Computed values

r²SCAN gives Mg2Pd3As (magnesium palladium arsenide) (space group R-3m) (remark: metallic, and in good metals electrons carry most of the heat) a B/G ratio of 2.99, a longitudinal sound velocity of 4.86 km/s, a shear-wave speed c_s of 2.34 km/s, a Debye velocity of 2.63 km/s, a θ_Debye of 306 K and a lower limit of lattice thermal conductivity of 0.81 W/(m·K).
r²SCAN gives Gd3MnAlS7 (gadolinium manganese aluminum sulfide) (space group P63) a B/G ratio of 1.72, a longitudinal sound velocity of 4.69 km/s, a shear-wave speed c_s of 2.68 km/s, a Debye velocity of 2.98 km/s, a θ_Debye of 321 K and a lower limit of lattice thermal conductivity of 0.73 W/(m·K).
r²SCAN predicts that black dioptase (CuO3Si) (space group R-3) has a B/G ratio of 2.55, a longitudinal sound velocity of 6.74 km/s, a shear-wave speed c_s of 3.42 km/s, a Debye velocity of 3.83 km/s, a θ_Debye of 457 K and a lower limit of lattice thermal conductivity of 1.2 W/(m·K).
r²SCAN gives Mg5Rh6As (magnesium rhodium arsenide) (space group Immm) (remark: metallic, and in good metals electrons carry most of the heat) a B/G ratio of 1.79, a longitudinal sound velocity of 5.60 km/s, a shear-wave speed c_s of 3.17 km/s, a Debye velocity of 3.52 km/s, a θ_Debye of 431 K and a lower limit of lattice thermal conductivity of 1.1 W/(m·K).
r²SCAN predicts that CaPt2Zn3 (space group P6/mmm) (remark: metallic, and in good metals electrons carry most of the heat) has a B/G ratio of 3.15, a longitudinal sound velocity of 4.06 km/s, a shear-wave speed c_s of 1.92 km/s, a Debye velocity of 2.16 km/s, a θ_Debye of 247 K and a lower limit of lattice thermal conductivity of 0.65 W/(m·K).
r²SCAN gives TiCr2Co9 (space group R3m) (remark: metallic, and in good metals electrons carry most of the heat) a B/G ratio of 1.77, a longitudinal sound velocity of 5.95 km/s, a shear-wave speed c_s of 3.38 km/s, a Debye velocity of 3.75 km/s, a θ_Debye of 500 K and a lower limit of lattice thermal conductivity of 1.4 W/(m·K).
r2SCAN+rVV10 predicts that K2CeAg2Se4 (potassium cerium silver selenide) (space group C2/m) has a B/G ratio of 1.91, a longitudinal sound velocity of 3.40 km/s, a shear-wave speed c_s of 1.89 km/s, a Debye velocity of 2.10 km/s, a θ_Debye of 210 K and a lower limit of lattice thermal conductivity of 0.45 W/(m·K).
r²SCAN gives Zr3Ni4Sb2As2 (space group I-42m) a B/G ratio of 1.81, a longitudinal sound velocity of 5.40 km/s, a shear-wave speed c_s of 3.05 km/s, a Debye velocity of 3.39 km/s, a θ_Debye of 380 K and a lower limit of lattice thermal conductivity of 0.91 W/(m·K).
r²SCAN gives RuNb3S6 (ruthenium niobium sulfide) (space group P6322) (remark: metallic, and in good metals electrons carry most of the heat) a B/G ratio of 1.35, a longitudinal sound velocity of 6.40 km/s, a shear-wave speed c_s of 3.90 km/s, a Debye velocity of 4.31 km/s, a θ_Debye of 496 K and a lower limit of lattice thermal conductivity of 1.2 W/(m·K).
r²SCAN gives La3Rh2PtSn3 (space group P-62m) (remark: metallic, and in good metals electrons carry most of the heat) a B/G ratio of 2.48, a longitudinal sound velocity of 4.09 km/s, a shear-wave speed c_s of 2.09 km/s, a Debye velocity of 2.35 km/s, a θ_Debye of 245 K and a lower limit of lattice thermal conductivity of 0.57 W/(m·K).
r²SCAN gives the Zr-Sn compound Zr2Sn (space group P63/mmc) (remark: metallic, and in good metals electrons carry most of the heat) a B/G ratio of 1.90, a longitudinal sound velocity of 5.04 km/s, a shear-wave speed c_s of 2.80 km/s, a Debye velocity of 3.12 km/s, a θ_Debye of 331 K and a lower limit of lattice thermal conductivity of 0.75 W/(m·K).
r²SCAN gives the Ca-Rh-In compound CaRhIn (space group P-62m) (remark: metallic, and in good metals electrons carry most of the heat) a B/G ratio of 2.70, a longitudinal sound velocity of 4.27 km/s, a shear-wave speed c_s of 2.13 km/s, a Debye velocity of 2.39 km/s, a θ_Debye of 255 K and a lower limit of lattice thermal conductivity of 0.61 W/(m·K).
r²SCAN predicts that GdYCu2O4 (gadolinium yttrium copper oxide) (space group P-3m1) has a B/G ratio of 3.67, a longitudinal sound velocity of 5.42 km/s, a shear-wave speed c_s of 2.42 km/s, a Debye velocity of 2.74 km/s, a θ_Debye of 325 K and a lower limit of lattice thermal conductivity of 0.91 W/(m·K).
r²SCAN predicts that the Rh-Pt-Ga compound RhPt2Ga8 (space group C2/m) (remark: metallic, and in good metals electrons carry most of the heat) has a B/G ratio of 2.66, a longitudinal sound velocity of 4.03 km/s, a shear-wave speed c_s of 2.01 km/s, a Debye velocity of 2.26 km/s, a θ_Debye of 265 K and a lower limit of lattice thermal conductivity of 0.70 W/(m·K).
r²SCAN predicts that the Y-Hf-Cu-Sn compound YHfCu2Sn2 (space group P-3m1) (remark: metallic, and in good metals electrons carry most of the heat) has a B/G ratio of 1.68, a longitudinal sound velocity of 4.42 km/s, a shear-wave speed c_s of 2.55 km/s, a Debye velocity of 2.83 km/s, a θ_Debye of 309 K and a lower limit of lattice thermal conductivity of 0.71 W/(m·K).
r2SCAN+rVV10 predicts that Ti3VTe6 (titanium vanadium telluride) (space group R-3) has a B/G ratio of 1.26, a longitudinal sound velocity of 3.89 km/s, a shear-wave speed c_s of 2.41 km/s, a Debye velocity of 2.66 km/s, a θ_Debye of 270 K and a lower limit of lattice thermal conductivity of 0.56 W/(m·K).